* α-Al2O3, complex formed by a La atom occupying an Al lattice site and a Zr atom occupying an Al lattice site, charge +2, spin 1/2, about C1 symmetry, nucleus: Al with 6 O at 1.77 to 2.24 Å, 2.24 Å from the atom with the most spin: PBEsol on HSE06 geometries (remark: the isotropic part lacks core polarization) ²⁷Al Fermi contact coupling A_iso -11.8 MHz, ²⁷Al anisotropic hyperfine constant b (A∥ = a + 2b) -0.01 MHz
* wurtzite AlN, complex formed by a Li atom occupying an Al lattice site and a Sc atom occupying an Al lattice site, charge 0, spin 1, about Cs symmetry, nucleus: Al with 4 N at 1.87 to 1.89 Å, 1.89 Å from the atom with the most spin, mean of 2 alike: PBEsol on HSE06 geometries (remark: the isotropic part lacks core polarization) ²⁷Al Fermi contact coupling A_iso -9.84 MHz, ²⁷Al anisotropic hyperfine constant b (A∥ = a + 2b) 0.52 MHz